| crystal | symmetry | method | minimum optical phonon frequency ω_min at the Γ point (imaginary modes negative) [cm⁻¹] |
|---|---|---|---|
| Y2PdGa2 | #12 | PET-OMat-S (machine-learned potential) | 64.59 |
| Au3InAl | #11 | PET-MAD-S 1.6 (machine-learned potential) | 30.33 |
| Pb3Sn2S2Te3 | #8 | PBEsol | 28.86 |
| Ta2Co2Al | P4/mbm | SevenNet-0 (machine-learned potential) | 53.39 |
| Co3Cu4 | #107 | MEAM (force field) | 75.39 |
| Pd2Au3Sn2 | #12 | PBEsol | 33.02 |
| Ca2RhN2 | #139 | optB88-vdW | 172.8 |
| FePt2Ni6 | C2/m | SevenNet-0 (machine-learned potential) | 76.42 |